{"compound": "alpha-quartz silicon(IV) oxide", "system": "Os atom occupying a Si lattice site, total magnetic moment 2 μB for q = 0 and 3 μB for q = -1, metastable configuration at q = 0", "method": "r²SCAN", "remark": "from an extrapolated curve; such barriers missed their lab check, and real ones can be far lower", "classical barrier to hole trapping by the defect in charge state -1, from configuration-coordinate curves [eV]": 1.52}
{"compound": "diamond cubic elemental silicon", "system": "W at an interstitial site, total spin moment of 1 μB in the +1 charge state and 0 μB in the 0 charge state", "method": "HISS", "remark": "from an extrapolated curve; such barriers missed their lab check, and real ones can be far lower", "classical barrier to hole trapping by the defect in charge state 0, from configuration-coordinate curves [eV]": 0.73}
{"compound": "monoclinic hafnium(IV) oxide", "space_group": "#14", "system": "Re atom occupying a Hf lattice site, total spin moment of 1 μB in the -4 charge state and 0 μB in the -5 charge state", "method": "HSE06", "remark": "an unsure charge correction; such barriers missed their lab check, and real ones can be far lower", "classical e⁻ capture barrier (CCD curve crossing, q_initial = -4) [eV]": 0.01, "Marcus electron-capture barrier, q = -4 [eV]": 0.01}
{"compound": "bixbyite In2O3", "space_group": "Ia-3", "system": "interstitial O, net spin 0 μB at charge +2 and 1 μB at charge +1, in a metastable form at charge +2", "method": "DD-r2SCAN", "remark": "one vibration describes it poorly; the host also self-traps holes; such barriers missed their lab check, and real ones can be far lower", "classical barrier to hole trapping by the defect in charge state +1, from configuration-coordinate curves [eV]": 0.73}
{"compound": "germanium-I", "system": "C at an interstitial site, total spin moment of 1 μB in the +1 charge state and 0 μB in the 0 charge state", "method": "DD-r2SCAN", "remark": "the spin is unsure; from an extrapolated curve; such barriers missed their lab check, and real ones can be far lower", "classical barrier to hole trapping by the defect in charge state 0, from configuration-coordinate curves [eV]": 0.00}
{"compound": "zinc-blende SiGe", "space_group": "F-43m", "system": "B on Si's site next to a vacancy of Ge, an ordered alloy, net spin 0 μB at charge -1 and 1 μB at charge -2", "method": "HISS", "remark": "the same atoms are lower as another defect; the spin is unsure; a lower electronic state was found; the pair isn't bound at some charges; such barriers missed their lab check, and real ones can be far lower", "classical e⁻ capture barrier (CCD curve crossing, q_initial = -1) [eV]": 0.00, "Marcus electron-capture barrier, q = -1 [eV]": 0.00}
{"compound": "C (carbon)", "space_group": "#227", "system": "substitutional Hf, total spin moment of 0 μB in the 0 charge state and 1 μB in the -1 charge state", "method": "HISS", "remark": "such barriers missed their lab check, and real ones can be far lower", "classical e⁻ capture barrier (CCD curve crossing, q_initial = 0) [eV]": 0.03}
{"compound": "4H-carborundum", "system": "Ni atom occupying a Si lattice site, Si(h) site, total magnetization 2 μ_B (q = 0) and 3 μ_B (q = -1)", "method": "DD-r2SCAN", "remark": "from an extrapolated curve; such barriers missed their lab check, and real ones can be far lower", "classical barrier to hole trapping by the defect in charge state -1, from configuration-coordinate curves [eV]": 0.51}
{"compound": "β-trisilicon tetranitride", "system": "vacant N site next to a Si-on-N antisite defect, at N sites with 3 Si neighbors (average 1.73 Å) and 3 Si neighbors (average 1.74 Å), spin moment 1 μB in the +3 charge state and 0 μB in the +2 charge state", "method": "HISS", "remark": "the pair isn't bound at some charges; such barriers missed their lab check, and real ones can be far lower", "classical barrier to hole trapping by the defect in charge state +2, from configuration-coordinate curves [eV]": 0.02, "nonradiative hole capture barrier in the Marcus approximation, charge state +2 before capture [eV]": 0.02}
{"compound": "HfZrO4", "space_group": "Pc", "system": "W on Hf's site, net spin 1 μB at charge -3 and 0 μB at charge -4", "method": "DD-r2SCAN", "remark": "such barriers missed their lab check, and real ones can be far lower", "classical e⁻ capture barrier (CCD curve crossing, q_initial = -3) [eV]": 0.08, "Marcus electron-capture barrier, q = -3 [eV]": 0.08}
{"compound": "wurtzite gallium mononitride", "system": "Ga interstitial, total spin moment of 0 μB in the +3 charge state and 1 μB in the +2 charge state", "method": "DD-r2SCAN", "remark": "such barriers missed their lab check, and real ones can be far lower", "classical barrier to hole trapping by the defect in charge state +2, from configuration-coordinate curves [eV]": 0.81}
{"compound": "baddeleyite (zirconium(IV) oxide)", "system": "Al atom occupying a Zr lattice site, total spin moment of 1 μB in the 0 charge state and 0 μB in the -1 charge state", "method": "HSE06", "remark": "the same atoms are lower as another defect; the host also self-traps holes; from an extrapolated curve; such barriers missed their lab check, and real ones can be far lower", "classical barrier to hole trapping by the defect in charge state -1, from configuration-coordinate curves [eV]": 0.02, "nonradiative hole capture barrier in the Marcus approximation, charge state -1 before capture [eV]": 0.02}
{"compound": "InGaZnO₄ (indium gallium zinc oxide)", "space_group": "#10", "system": "Rh atom occupying a Ga lattice site, ordered cation arrangement, net magnetization 0 μB (q = +2), 1 μB (q = +1)", "method": "r²SCAN", "remark": "a lower electronic state was found; one charge would lose its carrier to a band; from an extrapolated curve; such barriers missed their lab check, and real ones can be far lower", "classical e⁻ capture barrier (CCD curve crossing, q_initial = +2) [eV]": 0.19}
{"compound": "alpha-aluminum(III) oxide", "system": "S atom occupying an O lattice site, total magnetic moment 1 μB for q = +3 and 0 μB for q = +2, metastable configuration at q = +3", "method": "DD-r2SCAN", "remark": "one charge is never the lowest (negative U); such barriers missed their lab check, and real ones can be far lower", "classical barrier to hole trapping by the defect in charge state +2, from configuration-coordinate curves [eV]": 0.00, "nonradiative hole capture barrier in the Marcus approximation, charge state +2 before capture [eV]": 0.02}
{"compound": "beta-gallium sesquioxide", "space_group": "#12", "system": "Mn atom occupying a Ga lattice site, gallium site having 6 oxygen neighbours, mean distance 2.00 Å, excess of spin-up over spin-down worth 3 μB at charge +1 and 4 μB at charge 0", "method": "HSE06", "remark": "from an extrapolated curve; such barriers missed their lab check, and real ones can be far lower", "classical e⁻ capture barrier (CCD curve crossing, q_initial = +1) [eV]": 0.12}
{"compound": "hafnon (hafnium(IV) silicate)", "system": "vacant Si site, total spin moment of 2 μB in the -2 charge state and 1 μB in the -3 charge state", "method": "DD-r2SCAN", "remark": "one charge is never the lowest (negative U); the spin is unsure; from an extrapolated curve; such barriers missed their lab check, and real ones can be far lower", "classical e⁻ capture barrier (CCD curve crossing, q_initial = -2) [eV]": 1.97, "classical barrier to hole trapping by the defect in charge state -3, from configuration-coordinate curves [eV]": 0.72}
{"compound": "wurtzite aluminium nitride", "system": "vacant N site, total spin moment of 1 μB in the +2 charge state and 0 μB in the +1 charge state", "method": "DD-r2SCAN", "remark": "such barriers missed their lab check, and real ones can be far lower", "classical barrier to hole trapping by the defect in charge state +1, from configuration-coordinate curves [eV]": 0.05, "nonradiative hole capture barrier in the Marcus approximation, charge state +1 before capture [eV]": 0.02}
{"compound": "zinc-blende indium monophosphide", "space_group": "#216", "system": "Ir atom occupying an In lattice site, total spin moment of 2 μB in the 0 charge state and 3 μB in the -1 charge state", "method": "r²SCAN", "remark": "the spin is unsure; such barriers missed their lab check, and real ones can be far lower", "classical e⁻ capture barrier (CCD curve crossing, q_initial = 0) [eV]": 0.00, "Marcus electron-capture barrier, q = 0 [eV]": 0.00, "nonradiative hole capture barrier in the Marcus approximation, charge state -1 before capture [eV]": 0.91}
{"compound": "MgO", "space_group": "Fm-3m", "system": "S on O's site, net spin 0 μB at charge +4 and 1 μB at charge +3", "method": "HISS", "remark": "a lower electronic state was found; one charge is never the lowest (negative U); an unsure charge correction; one vibration describes it poorly; from an extrapolated curve; such barriers missed their lab check, and real ones can be far lower", "classical e⁻ capture barrier (CCD curve crossing, q_initial = +4) [eV]": 1.44}